Calculated properties

r2SCAN+rVV10 predicts that the reaction Al* + F* + H2O(g) → Al(OH)* + HF(g) at a top Al atom (originally bonded to 5 F) on five-coordinate site of α-AlF3(01-12) (1.92 nm² supercell) (remark: not checked against measurements) has a reaction energy ΔE for taking up the ligand of 0.09 eV.
rev-vdW-DF2//r2SCAN+rVV10 gives the reaction Hf* + F* + SiCl4(g) → HfCl* + SiFCl3(g) at a top Hf atom (originally bonded to 6 F; already out on the surface, 6.3 Å from its lattice site) on surface-fluorinated monoclinic HfO2(-111) (F coverage: 18.3 atoms/nm²) (rebuilt surface structure, A_cell = 1.31 nm²) (remark: not checked against measurements; the surface has many rebuilt forms, and lower ones may exist; the surface is metastable, as it has a lower form) a reaction energy ΔE for taking up the ligand of -0.23 eV.
HSE06-D3(BJ)//r2SCAN+rVV10 predicts that the reaction Y* + F* + Hhfac(g) → Y(hfac)* + HF(g) at the added Y atom (originally bonded to 6 F) on YF3(010) with one added YF3 unit (1.66 nm² supercell) (remark: not checked against measurements) has a reaction energy ΔE for taking up the ligand of -0.56 eV.
ωB97M-V//r2SCAN+rVV10 gives the reaction Zr(CH3COO)* + F* + CH3COOH(g) → Zr(CH3COO)2* + HF(g) at a top Zr atom (originally bonded to 6 F) on β-ZrF4(100) surface (1.54 nm² supercell) (remark: not checked against measurements) a reaction energy ΔE for taking up the ligand of -0.48 eV.